Calculated properties

Formula & Space group & System & Functional & Remark & Result \\
\hline
bare β-Mo$_{2}$N(001) & - & ordered monolayer of the thiol C12H26S (R-SH → RS* + ½ H2, R = dodecyl), molecules packed at 3.69 per nm², 2 to a cell & optB88-vdW on rev-vdW-DF2 geometries & not checked against measurements; r2SCAN+rVV10's magnetism here may be an artefact; the uncoated surface has a lower, rebuilt form & SAM formation energy per molecule vs the unfunctionalized surface and gas-phase precursor (negative if exothermic) -3.37 eV \\
the reaction RuF3* → RuF2* + F* on Al/Ru-terminated RuAl(110) & - & - & rev-vdW-DF2 & this method puts whole depositions too far uphill & energy of reaction with all species adsorbed separately -0.23 eV \\
In-Ga-Zn oxide (amorphous, 2:1:2 metal atomic ratio) & - & O atom (bonded to 3 In and 1 Zn; 3.16 Å from the defect) at interstitial H (charge -1; as H on metal; nearest metals In at 1.8 Å, In at 2.0 Å, Zn at 2.4 Å, Zn at 2.7 Å and In at 3.2 Å) & LAK on r²SCAN geometries & such values missed their lab check; a learned potential made the glass; usually not the lowest form at this charge & oxygen-17 quadrupolar coupling C_Q 1.49 MHz \\
hexagonal La2O3 & P-3m1 & Sr on La's site next to a vacancy of O, charge 0, spin 1/2, on the O site with 6 La at a mean 2.73 Å, about Cs symmetry, nucleus: La with 6 O at 2.30 to 2.72 Å, with the most spin & PBEsol on HSE06 geometries & - & atomic spin population (Voronoi partitioning) 0.130 electrons \\
c-BN & - & interstitial Ni, q = +2, spin state 2S = 2 & PBEsol (partly with r²SCAN force constants) + T-matrix & not checked against measurements; the defect's scattering is probably a little low; a charged defect's resonance can depend on the cell's size; leaves out scattering by the defect's spin or reorientation; rough, as a distortion around the defect is nearly unstable & frequency of the lowest phonon-scattering resonance, sharp or broad, determined from scattering phase shifts 4.9 THz \\
Co & P6$_{3}$/mmc & (10$\bar{1}$0) biaxial tension, equal in-plane strains, zero out-of-plane normal stress & RPBE & not checked against measurements; the functionals may not fail in the same way; in PBEsol an instability sets in before the peak & theoretical biaxial strength at the first true-stress peak 17.2 GPa; biaxial ε$_{eng}$ at σ$_{peak}$ 8.5 % \\
w-AlN & - & Cr atom occupying an Al lattice site, q = 0, S = 3/2, approximate Cs symmetry & PBEsol on HSE06 geometries & - & total net spin on aluminum atoms 0.15 electrons; total net spin on chromium atoms 2.65 electrons; total net spin on nitrogen atoms 0.20 electrons \\
α-quartz SiO$_{2}$ & P3$_{2}$21 & interstitial H neighboring a Ga atom occupying a Si lattice site, most favourable atomic arrangement for each defect charge & HSE & the supercell may bias an open shell's anisotropy; not checked against measurements & thermodynamic transition level ε(+1/0) relative to the valence band maximum at a hydrostatic volumetric strain of -1.5% 0.219 eV; thermodynamic transition level ε(+1/0) relative to the valence band maximum at a hydrostatic volumetric strain of +1.5% 0.201 eV; Fermi level above E$_{V}$ at which the stable charge state changes between +1 and 0, with -2% biaxial strain in the (001) plane 0.248 eV; Fermi level above E$_{V}$ at which the stable charge state changes between +1 and 0, with +2% biaxial strain in the (001) plane 0.188 eV; Fermi level above E$_{V}$ at which the stable charge state changes between +1 and 0, for the lowest-energy defect orientation at -1% strain under uniaxial stress along [100] 0.217 eV; Fermi level above E$_{V}$ at which the stable charge state changes between +1 and 0, for the lowest-energy defect orientation at +1% strain under uniaxial stress along [100] 0.190 eV \\